Calculated properties

reaction 2 MoOF4(g) + 3/2 CH3OH(g) → Mo(s) + MoO2F2(g) + 3/2 CO(g) + 6 HF(g) by CCSD(T) with measured sublimation enthalpies → enthalpy change of the reaction at 298 K 1.25 eV
hcp Ru(10-11) roughened by a half-monolayer strip of its own atoms between two straight steps, cut with its top layer 0.34 Å above the next, steps about 14.6 Å apart, 79 Å² surface cell by r2SCAN + Boltzmann transport (remark: this method missed its lab check) → complement of the specularity parameter, 1 - p (0 for specular scattering) 0.652, one surface's contribution to (ρ − ρ0)d in a thick film, averaged over all current directions 5.88 μΩ cm nm, excess resistivity–thickness product per surface in the thick-film limit, with current along the [1-210] step edges 4.11 μΩ cm nm, excess resistivity–thickness product per surface in the thick-film limit, with current along [10-1-2] normal to the step edges 7.64 μΩ cm nm